r2SCAN shifted to the HSE06 gap run on KCu2Mg2V3O12 (C2/c) finished: RI (long-wavelength limit) = 1.96, high-frequency dielectric constant ε∞ = 3.83, refractive index at a wavelength of 589 nm = 2.01, birefringence in the long-wavelength limit = 0.110, double refraction for 589 nm light = 0.125, Abbe number = 27
r2SCAN+rVV10 run on RaEuCl4 (P4/mmm, No. 123) finished: separation of the two highest valence bands in the VBM spin channel = 0.01 eV
DFT (r2SCAN) run on Tl2Pd2O7 (Fd-3m) finished: electron effective mass = 0.54 m0
DFT (r2SCAN) run on BaCaZn2Si2 (P-3m1, No. 164) finished: volume = 23.8 Å3/atom
DFT (r2SCAN) run on Rb2ZnSi3O8 (P1, No. 1) finished: E_form = -2.68 eV/atom
DFT (r2SCAN) run on α-La3Al11 finished: C11 = 137 GPa, C12 = 45.3 GPa, C13 = 46.4 GPa, C22 = 125 GPa, C23 = 46.6 GPa, C33 = 125 GPa
r2SCAN+U run on FrBa2Co2F9 (R3m, No. 160) finished: mean Bader atomic volume of francium = 30.1 Å3, mean Bader atomic volume of barium = 23.4 Å3, mean Bader atomic volume of cobalt = 9.3 Å3, mean Bader atomic volume of fluorine = 13.6 Å3
DFT (r2SCAN) run on KVO2(SO4) (P212121, No. 19) finished: mean Bader atomic volume of potassium = 20.1 Å3, mean Bader atomic volume of vanadium = 6.8 Å3, mean Bader atomic volume of sulfur = 3.6 Å3, mean Bader atomic volume of oxygen = 15.8 Å3